Computed values

- low-density a-InGaZnO<sub>4</sub> model with ρ = 5.53 g·cm⁻³, Ga atom (bonded to 4 O; 3.14 Å from the defect) at an O vacancy with one H 2.2 Å away (charge -1; as H on metal; the missing O was bonded to 2 In and 1 Ga; the metals nearest to the vacant site are In at 1.4 Å, In at 1.9 Å, Ga at 2.9 Å, Zn at 3.0 Å and Ga at 3.1 Å): r²SCAN (remark: such values missed their lab check; a learned potential made the glass; it may ionize in a larger cell; metals trap two of the electrons, and in HSE06 such forms are almost never as stable as charge +1) quadrupole coupling C_Q of ⁷¹Ga -19.0 MHz, field-gradient asymmetry η 0.76